DFT results

Crystal	Space group	Case	measured	Functional	Remark	Result
AgCu2NbSe4	P-42m	hydrogen interstitial defect (H_i)	-	the study of a defect (r²SCAN, against HSE06's band edges)	-	formation energy of the defect with the Fermi level at mid-gap, under growth conditions that favour it 2.21 eV
C2Cs2Ni	P-3m1	-	-	r²SCAN+rVV10	-	enthalpy of formation 0.1 eV/atom
Cu3Li	Pmmn	-	-	DFT-r2SCAN	-	net magnetic moment μ 0.0 μB per atom
In3Ni6RbSb2	P-3m1	-	-	r²SCAN+rVV10	-	crystal density 7.60 g/cm3; formation energy ΔEcp relative to the most competing phases 88 meV/atom; cohesive energy of the solid 3.83 eV/atom; D(EF) 0.71 per eV per atom
NdMnTi2O6	P42/nmc	(110) surface	-	DFT-r2SCAN	-	γ_surf 1.4 J m⁻²
GaHf4S8	R-3m	-	-	DFT-r2SCAN	-	shear modulus 23 GPa; E 54 GPa
Pb2UO5	P2/c	-	-	HSE06+D3	-	calculated E_gap 3.1 eV
N7Sc2Ti6	Fm-3m	dilute limit of Cu doping	-	DFT-r2SCAN	-	copper heat of solution 2.80 eV; enthalpy of dissolution per Cu atom at saturation 2.80 eV; ΔV_rel(Cu) 0.7 Å^3; enthalpy of solution at saturation relative to that from the pure element 0.00 eV
EuHg7P16	P-6m2	-	-	r²SCAN+rVV10	-	volume 22 Å³ per atom
As2Ga3P	Cmc21	-	-	HSE06+D3	-	enthalpy of formation -0.4 eV/atom
AuIn3LiPb	Cmcm	-	-	DFT-r2SCAN	-	volume 25 Å³ per atom
Al6P4Se8SiZn3	I-42m	-	-	DFT-r2SCAN	-	enthalpy of formation -0.8 eV/atom
ordered CdSe0.75S0.25	Pmn21	-	-	DFT-HSE06	-	calculated E_gap 1.7 eV
As2NiO4	P42/mbc	-	-	r²SCAN+U	-	largest atomic magnetic moment 1.70 μB; saturation magnetisation μ_0M_s 0.00 T; magnetic energy difference ΔE = E_other − EFM (lowest-energy other order) -7 meV per magnetic atom
Cu6F42HfMnSb6	P-1	-	-	DFT-r2SCAN	the magnetic order is undecided	largest atomic magnetic moment 4.04 μB; saturation magnetisation μ_0M_s 0.01 T; spin polarization ratio at the Fermi energy (absolute value) 100 %; magnetic energy difference ΔE = E_other − EFM (lowest-energy other order) -1 meV per magnetic atom
As5Si7V6	Cmm2	-	-	DFT-r2SCAN	-	volume 14 Å³ per atom
AlC2GaN2Si2	Pm	-	-	DFT-r2SCAN	-	volume 11 Å³ per atom
As8CuPd3	R-3	-	-	r²SCAN+rVV10	-	crystal density 7.59 g/cm3; formation energy ΔEcp relative to the most competing phases 32 meV/atom; cohesive energy of the solid 3.73 eV/atom; D(EF) 0.30 per eV per atom
O9PtSr3Zr2	P21/c	-	-	DFT-r2SCAN	-	net magnetic moment μ 0.0 μB per atom
Ir32ZnAl31	R3m	-	-	DFT-r2SCAN	-	incompressibility 246 GPa
HfO5V	P2/c	-	-	r²SCAN+U	the magnetic order is undecided	net magnetic moment μ 0.0 μB per atom
wurtzite-derived BeN2Si (010)	-	sites: 1	-	the study of adsorption in the RPA (on RPBE's orbitals and r²SCAN's structures)	-	H2O adsorption energy (RPA) -1.22 eV
Nb2O5	I-4m2	-	Nb2O5 (amorphous): band gap 3.4 eV	DFT-HSE06	-	calculated E_gap 0.9 eV
As6Ca6Cu5Ir (10-12)	P-62m	-	-	DFT-r2SCAN	-	E_vac − EF 3.5 eV
InMg3N12S6Ti12	P-31m	-	-	DFT-r2SCAN	-	crystal density 4.33 g/cm3; formation energy ΔEcp relative to the most competing phases 171 meV/atom; cohesive energy of the solid 5.67 eV/atom; D(EF) 0.31 per eV per atom
HfMg2Ni	Cmcm	-	-	DFT-r2SCAN	-	volume 19 Å³ per atom
GaHg2NaSe4	I-4	-	-	DFT-HSE06	-	calculated minimum direct energy gap 1.17 eV; calculated band gap including spin-orbit coupling 1.05 eV; crystal density 5.95 g/cm3; formation energy ΔEcp relative to the most competing phases 33 meV/atom
Ti2Nb4N3Cl4F2	C2/m	-	-	r²SCAN+D4	-	volume 16 Å³ per atom
O5SSi	C2/c	-	-	DFT-HSE06	-	minimum vertical separation between the two lowest conduction bands near the CBM (HSE06, up to 5 eV) 1.41 eV
Ir3Si (101)	I4/mcm	slab: large	-	DFT-r2SCAN	-	ΔE_H2O* (r2SCAN) -0.68 eV; ΔE_NH3* (r2SCAN) -1.37 eV; r²SCAN relative adsorption energy ΔΔE_ads(H2O − NH3) 0.69 eV
TaW	Cmmm	-	-	DFT-r2SCAN	-	incompressibility 256 GPa
Sc5GeSe5	C2/m	-	-	DFT-r2SCAN	-	elongation of the crystal's equilibrium form 1.05; equilibrium morphology flatness 1.1; surface area fraction of the dominant form on the equilibrium crystal shape 36 %; mean specific surface energy of the Wulff polyhedron 0.60 J m⁻²; 5 nm particle formation energy -1.669 eV/atom; Wulff shape sphericity Ψ 0.82